First-principles data

methylated a-SiO2 slab modeling SiOCH, bearing 2.8 Si-CH3 groups and 1.4 OH groups per nm², Mo(C6H6)2 adsorbed, 1.45 nm² supercell, gas pressure 10 Pa / transition-state theory on r2SCAN+rVV10 (remark: not checked against measurements; a structure isn't fully relaxed; one patch of a glass that a learned potential made; the slab may have a lower form) / log10 of the equilibrium fractional coverage by the intact molecule at 250 °C, ignoring reactions -6.4
clean Ru(10-10), MoO2Cl2 adsorbed, 0.92 nm² supercell, gas pressure 10 Pa / transition-state theory on optB88-vdW//r2SCAN+rVV10 (remark: not checked against measurements; its electronic state is in doubt; r2SCAN+rVV10's magnetism here may be an artefact) / log10 of the equilibrium fractional coverage by the intact molecule at 250 °C, ignoring reactions 0.0
OH-terminated amorphous HfO2 (6.7 OH nm⁻²), bis(ethylcyclopentadienyl)ruthenium adsorbed on a full inhibitor layer of bis(dimethylamino)dimethylsilane (bound by SiMe2(NMe2)2 + H* → SiC4H12N* + C2H7N; 1.7 per nm²), 1.19 nm² supercell, gas pressure 10 Pa / transition-state theory on rev-vdW-DF2//r2SCAN+rVV10 (remark: not checked against measurements; one patch of a glass that a learned potential made; with estimated vibrations) / log10 of the equilibrium fractional coverage by the intact molecule at 250 °C, ignoring reactions -8.7
OH-terminated amorphous Al2O3 (7.2 OH nm⁻²), Mo(C6H6)2 adsorbed on a full inhibitor layer of acetylacetone (enol) (bound by Hacac + OH* → C5H7O2* + H2O; 3.6 per nm²), 1.11 nm² supercell, gas pressure 10 Pa / transition-state theory on optB88-vdW//r2SCAN+rVV10 (remark: not checked against measurements; a structure isn't fully relaxed; one patch of a glass that a learned potential made; the slab has a lower form; with estimated vibrations) / log10 of the equilibrium fractional coverage by the intact molecule at 250 °C, ignoring reactions -5.5
bare W(110), Mo(CO)6 adsorbed on a full inhibitor layer of butylphosphonic acid (bound by BuPO3H2 → PC4H10O3* + ½ H2; 5.4 per nm²), less one molecule per cell,, 1.48 nm² cell, gas at 10 Pa / transition-state theory on optB88-vdW//r2SCAN+rVV10 (remark: not checked against measurements; the reference layer relaxed to a lower form; with estimated vibrations) / log10 of the equilibrium fractional coverage by the intact molecule at 250 °C, ignoring reactions -6.5
a-Si3N4 slab terminated by NH2 (4.3 nm⁻²) and NH (4.3 nm⁻²), tetrakis(dimethylamido)hafnium adsorbed on a full inhibitor layer of methanesulfonic acid (bound by MeSO3H + NH2* → CH3SO3* + NH3; 3.4 per nm²), 1.16 nm² supercell, gas pressure 10 Pa / transition-state theory on r2SCAN+rVV10 (remark: not checked against measurements; one patch of a glass that a learned potential made; the slab has a lower form; with estimated vibrations) / log10 of the equilibrium fractional coverage by the intact molecule at 250 °C, ignoring reactions -11.9
bare TiN(100) surface, bis(ethylbenzene)molybdenum adsorbed on a full inhibitor layer of butylphosphonic acid (bound by BuPO3H2 → PC4H10O3* + ½ H2; 5.6 per nm²), 1.78 nm² supercell, gas pressure 10 Pa / transition-state theory on rev-vdW-DF2//r2SCAN+rVV10 (remark: not checked against measurements; with estimated vibrations) / log10 of the equilibrium fractional coverage by the intact molecule at 250 °C, ignoring reactions -10.9